Computed values

Crystal	System	Theory	Remark	Result
N_O defect in a-In-Ga-Zn-O with a cation ratio of In:Ga:Zn = 5:1:3	on a host O site, original nearest neighbours Zn (1.91 Å), Zn (1.99 Å) and In (2.25 Å)	HSE06	a learned potential made the glass; not checked against measurements, and a related check on crystals missed; a single hole may be bound too weakly; one site in one model	defect correlation energy U_eff -0.50 eV
O$_2$ molecule at an interstitial site in amorphous InGaZnO with an In:Ga:Zn ratio of 2:1:3	site adjoining a void, optimized at q = 0 to O$_2$ of spin multiplicity 3, one O with a 2.15 Å bond to Zn, the other with no M–O bond	HSE06 (relaxed in HSE06)	a learned potential made the glass; not checked against measurements, and a related check on crystals missed; one site in one model	defect correlation energy U_eff 0.69 eV
V_O near the interface of m-HfO$_2$ (001) over amorphous SiO$_2$	3.4 Å into monoclinic HfO$_2$ from interface 1, site bonded to 3 Hf	r²SCAN	one site in one model; the same calculation in HSE06 missed its lab check	effective Hubbard correlation energy U of the defect at charge -1 -0.23 eV
N-doped amorphous In-Zn-O (one N_O, In:Zn = 1:5)	on a host O site, original nearest neighbours Zn (2.08 Å), Zn (2.08 Å), In (2.20 Å) and In (2.31 Å)	HSE06	a learned potential made the glass; not checked against measurements, and a related check on crystals missed; a single hole may be bound too weakly; one site in one model	defect correlation energy U_eff -0.26 eV
interstitial O in amorphous In-Ga-Zn oxide (In:Ga:Zn = 4:1:1)	at a site where it rests at charge 0 as a peroxide ion, with O bonded to Ga at 1.89 Å, In at 2.26 Å, and O bonded to Zn at 1.98 Å, In at 2.21 Å, Ga at 2.21 Å	HSE06 (relaxed in HSE06)	a learned potential made the glass; not checked against measurements, and a related check on crystals missed; one site in one model; includes a lasting rearrangement of the glass	defect correlation energy U_eff 0.18 eV
N on O's site in amorphous In-Ga-Zn oxide (In:Ga:Zn = 5:1:6)	at an O site originally bonded to Ga at 1.83 Å, Zn at 1.90 Å, In at 2.20 Å	HSE06	a learned potential made the glass; not checked against measurements, and a related check on crystals missed; a single hole may be bound too weakly; one site in one model	defect correlation energy U_eff 0.07 eV
interstitial O in amorphous In-Ga-Zn-O with an In:Ga:Zn atomic ratio of 1:3:2	at a site where it rests at charge 0 as a peroxide ion, with O bonded to Ga at 1.88 Å, Zn at 2.08 Å, and O bonded to Ga at 1.84 Å	r²SCAN	a learned potential made the glass; not checked against measurements, and a related check on crystals missed; a single hole may be bound too weakly; one site in one model	defect correlation energy U_eff -0.09 eV
H interstitial near the SiO$_2$/Si(001) interface (model 3)	8.3 Å into the Si from interface 1, bonded to 2 Si at charge +1, bonded to 1 Si at charge -1	HSE06	one site in one model; this method missed its lab check	effective Hubbard correlation energy U of the defect at charge 0 -0.21 eV
Si dangling bond (two Si and one O back bonds) near the interface of Al-doped HfO$_2$/SiO$_2$/Si(001)	interface 1 (SiO$_2$ on the upper Si(001) face), 0.6 Å into the Si	TASK	one site in one model; the same calculation in HSE06 failed its lab check	effective Hubbard correlation energy U of the defect at charge 0 1.09 eV
amorphous InGaZnO$_4$ with one O atom replaced by N	mean over 3 sites with 2 In + 1 Ga + 1 Zn around the replaced O	HSE06	a learned potential made the glass; not checked against measurements, and a related check on crystals missed; a single hole may be bound too weakly	defect correlation energy U_eff 0.07 eV
N_O defect in a-In-Ga-Zn-O with a cation ratio of In:Ga:Zn = 2:1:1	O site with Ga–O = 1.87 Å and In–O = 2.10, 2.25 Å before defect formation	HISS	a learned potential made the glass; not checked against measurements, and a related check on crystals missed; a single hole may be bound too weakly; one site in one model	defect correlation energy U_eff 0.13 eV
N-doped amorphous Ga-Zn-O (one N_O, Ga:Zn = 1:1)	O site with Ga–O = 1.80 Å and Zn–O = 1.85, 1.96 Å before defect formation	HSE06	a learned potential made the glass; not checked against measurements, and a related check on crystals missed; a single hole may be bound too weakly; one site in one model	defect correlation energy U_eff 0.46 eV